DFT results

cubic indium oxide, pair made of a titanium atom occupying an indium lattice site and an indium vacancy, charge -1, spin 1/2, on the In site with 6 O at a mean 2.18 Å and the In site with 6 O at a mean 2.19 Å, about C1 symmetry, nucleus: In with 6 O at 2.13 to 2.23 Å, 4.7 Å from the atom with the most spin by HSE06 (remark: this charge is never the stable one; the sign means little, as η is near 1) → ¹¹⁵In nuclear quadrupole coupling constant -111 MHz, EFG asymmetry parameter η 0.90
InGaZnO$_{4}$ (IGZO) (space group #10), pair made of a fluorine atom occupying an oxygen lattice site and a nitrogen atom occupying an oxygen lattice site, Ga and Zn ordered in rows, charge +1, spin 1/2, on the O site with 2 Ga and 2 Zn at a mean 2.03 Å and the O site with 3 In and 1 Zn at a mean 2.12 Å, about Cs symmetry, nucleus: In with 5 O at 2.10 to 2.20 Å and 1 F at 2.30 Å, 3.3 Å from the atom with the most spin by DD-PBE0 on HSE06 geometries → ¹¹⁵In nuclear quadrupole coupling constant 183 MHz, ∫(ρ↑ − ρ↓) dV over the atom's Voronoi cell -0.001 electrons